DFT results

Task: estimate the PBE result for Ca₄Co₃BC₄ in C2/m.
Answer: net moment 0.17 μB per atom

Task: estimate the r2SCAN result for a nanosheet of C (+2.25% in-plane uniaxial strain perpendicular to the shortest lattice vector).
Answer: energy relative to the unstrained cell 13.71 meV/atom and uniaxial stress, positive in tension 7.725 N/m

Q: What does PET-OMat-S (machine-learned potential) give for ScNbO₄ in Cmmm (uniaxial [010] strain of +3%)?
A: The energy relative to the unstrained cell is 7.547 meV/atom and the uniaxial stress, positive in tension is 6.272 GPa.

Task: estimate the PBE result for RhNi₂Zn₂C₂ in Pbam.
Answer: lattice constant a 6.787 Å, lattice constant b 8.711 Å and lattice constant c 2.820 Å

Q: What does BLYP give for LiNbO3-type ZnSnO₃ in R3c?
A: The computed band gap is 1.38 eV.
Experiment gives it a band gap of 3.4 eV.

Task: estimate the PBE result for Mn₆Co₁₆Ge₇ in Fm3̄m.
Answer: energy of formation -0.06 eV per atom

Task: estimate the PET-OMat-S (machine-learned potential) result for In₄Al₂N₃P₃ in Cm.
Answer: bulk modulus 85 GPa

Q: What does PBEsol give for PdIr₂GeSi₂ in P4mm (4 GPa)?
A: The lattice constant a is 3.295 Å, the lattice constant c is 15.35 Å, the density is 12.35 g/cm³, the mean distance to the nearest neighbour is 2.443 Å and the mean distance from the Ir site to its 10 nearest neighbours is 2.680 Å.

Task: estimate the r2SCAN result for chalcopyrite LiGaSe₂ (remark: doubtful: it includes the strain energy of another functional's geometry).
Answer: energy of formation -1.06 eV per atom

Task: estimate the PBEsol result for V2Si3Ge in Amm2.
Answer: density 5.491 g/cm³, mean distance to the nearest neighbour 2.562 Å, lattice constant a 4.458 Å, lattice constant b 4.460 Å, lattice constant c 7.871 Å and mean distance from the V site to its 10 nearest neighbours 2.589 Å

Q: What does MACE-MPA-0 (machine-learned potential) give for Al₄NP₂As in R3m (remark: without LO-TO splitting)?
A: The top optical phonon is 661 cm⁻¹.

Q: What does PBEsol give for Y₂Re₄SiGeC₂ in Amm2 (biaxially strained by -0.8% in the (001) plane)?
A: The lattice constant a is 7.256 Å, the lattice constant b is 3.905 Å, the lattice constant c is 10.90 Å, the density is 11.26 g/cm³, the mean distance to the nearest neighbour is 2.195 Å and the shortest distance from Ge to its first shell of neighbours is 2.501 Å.

Task: estimate the RPBE result for Ba₂HfZrO₆ in Fm3̄m (+3% uniaxial deformation along [110], cell otherwise fixed).
Answer: computed smallest direct gap 3.119 eV

Q: What does r2SCAN give for Sc3InAl2N6 in C2 (-2% uniaxial strain along [001])?
A: The longest distance from Al to its first shell of neighbours is 2.147 Å and the mean transverse strain is 0.431 %.

Q: What does r2SCAN give for Tl₂BiAsSnS₆ in P3?
A: The mean electron mass is 0.41 electron masses.

Q: What does PBE+D3(BJ) give for ordered AlP₀.₅Sb₀.₅ in R3m?
A: The mean electron mass is 0.17 electron masses.